Calculated properties

Calculations on Ga4B3N7 [R3m, no. 160] with HSE06 hybrid DFT yield a computed energy band gap of 4.07 eV.